Calculated properties

## Rh4Cu5 (space group #139), V_Cu^× defect (next to 4 Cu and 8 Rh), Rh-rich environment, 27 atoms per supercell
HSE06 results
remark: doubtful: it includes the strain energy of another functional's geometry
defect formation energy: 1.51 eV

## SrPt6Ga4 (space group #187), C_i^× defect, 33-atom cell, μ_i = μ_i(pure element)
optPBE-vdW results
remark: doubtful: it includes the strain energy of another functional's geometry
defect formation energy: 3.57 eV

## ordered Si0.5Ge0.5 (space group #38), Ge_i^× defect, +1.5% biaxial (10-10) strain, 32-atom supercell, Ge-rich conditions
optB86b-vdW results
remark: doubtful: it includes the strain energy of another functional's geometry
defect formation energy: 2.83 eV

## YCuIn5 (space group #123), In_Y^× defect, 28-atom cell, μ_i = μ_i(pure element)
HSE06 results
remark: doubtful: it includes the strain energy of another functional's geometry
defect formation energy: 2.60 eV

## Ba2ScP2 (space group #15), V_P^× defect, 30-atom cell, μ_i = μ_i(pure element)
BLYP results
remark: doubtful: it includes the strain energy of another functional's geometry
defect formation energy: 4.35 eV

## IrPt (space group P4/nmm), neutral Pt vacancy, 32-atom cell, Pt-rich
LDA results
remark: doubtful: it includes the strain energy of another functional's geometry
defect formation energy: 2.15 eV

## Ti2CSb (space group R-3m), neutral O interstitial, 28-atom cell, from the pure elements
r²SCAN results
defect formation energy: -2.38 eV

## K2Hg2SO3Cl4 (space group #11), V_O^× defect (2-fold site), 24-atom cell, μ_i = μ_i(pure element)
MACE-MPA-0 (machine-learned potential) results
defect formation energy: 2.37 eV

## V4Cr3Ru (space group #47), v_V^× defect (next to 4 Cr and 4 Ru), 32-atom cell, μ_i = μ_i(pure element)
PBEsol results
defect formation energy: 3.62 eV

## Cu7In (space group Fm-3m), neutral Cu vacancy (next to 12 Cu), 32-atom cell, In-rich
HSE06 results
remark: doubtful: it includes the strain energy of another functional's geometry
defect formation energy: 1.04 eV

## Ga5AlP6 (space group #25), Al_P^× defect (site 2 of 4), 24-atom cell, μ_i = μ_i(pure element)
LDA results
remark: doubtful: it includes the strain energy of another functional's geometry
defect formation energy: 2.73 eV

## ordered HgS0.5Te0.5 (space group #122), Te_Hg^× defect, 32-atom cell, μ_i = μ_i(pure element)
r²SCAN results
defect formation energy: 1.71 eV